DFT results

[GGA-PBEsol] SnO, isolated sheet, -1.5% uniaxial strain along the shortest lattice vector: energy relative to the unstrained cell = -0.135 meV/atom, uniaxial stress, positive in tension = 0.073 N/m
[RPBE] cubic BAs (No. 216), biaxial ε∥ = -2.4%, (001) plane: energy relative to the unstrained cell = 15.19 meV/atom, mean in-plane stress, positive in tension = -7.267 GPa
[GGA-PBE] trigonal Al₂InP₃ (No. 156), uniaxial [11̄00] strain of +2%, laterally clamped: energy relative to the unstrained cell = 3.674 meV/atom, uniaxial stress, positive in tension = 2.602 GPa
[PET-OMat-S (machine-learned potential)] Fe2CoPt5Ni2 (P4mm), -0.5% biaxial strain in the (100) plane: energy relative to the unstrained cell = 0.759 meV/atom, mean in-plane stress, positive in tension = -1.808 GPa
[PBE+D3] rhombohedral Al₂NP (No. 160), +0.5% strain applied along the [112̄0] axis: energy relative to the unstrained cell = 0.147 meV/atom, uniaxial stress, positive in tension = 0.704 GPa
[SevenNet-l3i5 (machine-learned potential)] hexagonal Co₆HfGe₆ (No. 191), -1.6% strain applied along the [11̄00] axis: energy relative to the unstrained cell = 1.754 meV/atom, uniaxial stress, positive in tension = -2.669 GPa
[PBE+D3(BJ)] monoclinic ordered Hf₀.₅Zr₀.₅S₂ (No. 10), under +6.75% shear between [010] and [100]: energy relative to the unstrained cell = 3.834 meV/atom, shear stress = 0.820 GPa
[SevenNet-0 (machine-learned potential)] tetragonal ZrBaO₃ (No. 140), -1% strain applied along the [001] axis (remark: doubtful): energy relative to the unstrained cell = 1.196 meV/atom, uniaxial stress, positive in tension = -2.545 GPa
[PET-OMAD-S (machine-learned potential)] orthorhombic Bi₂Ag₂Au (No. 64), biaxial ε∥ = +2.4%, (100) plane: energy relative to the unstrained cell = 7.131 meV/atom, mean in-plane stress, positive in tension = 1.842 GPa
[MACE-MPA-0 (machine-learned potential)] monoclinic ordered Cd₀.₂₅Zn₀.₇₅Se₀.₇₅Te₀.₂₅ (No. 8), uniaxial [010] strain of -3.6%, laterally clamped: energy relative to the unstrained cell = 7.960 meV/atom, uniaxial stress, positive in tension = -2.711 GPa
[GFN1-xTB (tight binding)] orthorhombic MoW₂NbSe₈ (No. 25), -1.2% strain applied along the [001] axis: energy relative to the unstrained cell = 1.207 meV/atom, uniaxial stress, positive in tension = -1.736 GPa
[SevenNet-0 (machine-learned potential)] rhombohedral Ti₂NiFeO₆ (No. 146), biaxial ε∥ = -2%, (0001) plane: energy relative to the unstrained cell = 6.709 meV/atom, mean in-plane stress, positive in tension = -5.100 GPa
[PBE+D3(BJ)] monoclinic Al₂PCl₂Br (No. 10), under +3% shear between [001] and [010]: energy relative to the unstrained cell = 0.649 meV/atom
[r²SCAN] ferroelectric TaLiO₃, +1.5% strain applied along the [112̄0] axis: energy relative to the unstrained cell = 1.551 meV/atom, uniaxial stress, positive in tension = 3.135 GPa
[rigid-ion Morse (force field)] tetragonal SrZrO3 (I4/mcm), -1% uniaxial strain along [110]: energy relative to the unstrained cell = 1.400 meV/atom, uniaxial stress, positive in tension = -3.225 GPa
[MACE-MPA-0 (machine-learned potential)] tetragonal ordered In₀.₇₅Ga₀.₂₅Te (No. 97), biaxial ε∥ = +1%, (001) plane: energy relative to the unstrained cell = 0.807 meV/atom, mean in-plane stress, positive in tension = 0.392 GPa